First-principles data

Compound & Symmetry & System & Method & Result \\
\hline
Ag5Cu & P-3m1 & (11-20) surface, 8.5 Å film & DFT-PBEsol & surface energy 1.18 J/m² \\
GaIn$_6$Sb$_7$ & P1, #1 & neutral point defect Sb$_{In}$ (site 5 of 6), 28-atom supercell & DFT-PBEsol & mean outward shift of the defect site's first shell of neighbours 0.115 Å; largest shift of a host atom 0.148 Å \\
RhCaGeSi$_2$ (100) surface & I4mm, #107 & 6.2 Å thick & DFT-HSE06 & work function 4.02 eV \\
Li$_3$NbO$_4$ (lithium orthoniobate) & Pmn2$_1$, #31 & (110) surface, 8.5 Å thick & DFT-r2SCAN & surface energy 0.55 J/m² \\